crystal  space group  theory  average linear thermal expansion coefficient at 300 K (dispersion-corrected r2SCAN) [10⁻⁶/K]  average linear thermal expansion coefficient from 300 to 1000 K calculated with r2SCAN [10⁻⁶/K]  thermodynamic Gruneisen parameter γth at T = 300 K from the r2SCAN meta-GGA  r2SCAN thermal pressure coefficient at 300 K [MPa/K]
NiS2  P-3m1  r2SCAN+rVV10, quasi-harmonic to first order  8.7  8.6  0.37  0.86